Simulation summary

Calculations on one He atom in SiO2 (amorphous, low density) with transition-state theory on r2SCAN+rVV10 (remark: not checked against measurements; the glass is a bond-switching model; may be far too high, as there is hardly a barrier; uncertain by an order of magnitude or more; a real film may be far more permeable; in some cells what the saddle joins is unconfirmed, or the top is approximate, as no saddle converged) yield a log10 of the permeability in mol/(m s Pa) (dilute gas, 25 °C, median over 5 cells) of -12.4, a log10 of the permeability in mol/(m s Pa) (dilute gas, 200 °C, median over 5 cells) of -12.4, a log10 of the permeability in mol/(m s Pa) (dilute gas, 400 °C, median over 5 cells) of -12.3 and a log10 of the permeability in mol/(m s Pa) (dilute gas, 900 °C, median over 5 cells) of -12.3.